We ran DFT-LDA on Ti2SSe2Te (P3m1) and found that its mean density of states in a window of roughly ±0.2 eV centred on E$_F$ is 0.408 states/eV per atom.

When PtCu3 (Pm-3m) (+2.4% biaxial strain in the (001) plane) is calculated with r2SCAN meta-GGA (remark: without LO-TO splitting), the highest phonon wavenumber at q = 0 (without LO–TO splitting) is 233 cm^-1.

We ran r2SCAN meta-GGA on AsBiFr$_4$P$_4$ (#42) and found that its electron effective mass m* is 0.93 m₀.

We ran PET-OMat-S (machine-learned potential) on InVO4 (Cmcm) and found that its lattice thermal conductivity at 300 K, averaged over x, y and z is 9.046 W/mK and its lattice thermal conductivity (κ$_{xx}$ + κ$_{yy}$ + κ$_{zz}$)/3 at 300 K with one isotope per element is 9.058 W/mK.